First-principles data

An ordered monolayer of the phosphonic acid C18H39O3P (R-PO(OH)2 → RPO3H* + H*, R = octadecyl, H* on a surface anion) on bare (-111) surface of the monoclinic polymorph of HfO<sub>2</sub> was studied in rev-vdW-DF2 (remark: this kind of calculation missed its lab check; at one density or more, a proton has passed between the heads, so the equation gives their average form; at one density or more, protons moved, so the layer isn't quite the equation's product), where its packing density with the lower energy per molecule (2.29 vs. 4.58) equals 2.29 molecules/nm².
An ordered monolayer of the thiol C11H24OS (R-SH → RS* + ½ H2, R = 11-hydroxyundecyl) on bare Cu(111) surface was studied in rev-vdW-DF2 (remark: this kind of calculation missed its lab check; without the metal adatoms that real thiolates bind), where its packing density with the lowest energy per molecule among 3.64, 4.55 and 5.21 equals 5.21 molecules/nm².